| crystal | symmetry | functional | DOS effective mass md* of the conduction band [m_0] | NC (300 K) [cm⁻³] | energy separation between the two lowest conduction bands [eV] | hole effective mass mh* [m_0] | mdh* [m_0] | VB effective density of states at 300 K [cm⁻³] |
|---|---|---|---|---|---|---|---|---|
| Sc2Te3 | Fddd | r2SCAN+rVV10 | 1.1 | 2.7e+19 | 0.00 | 0.32 | 0.54 | 1e+19 |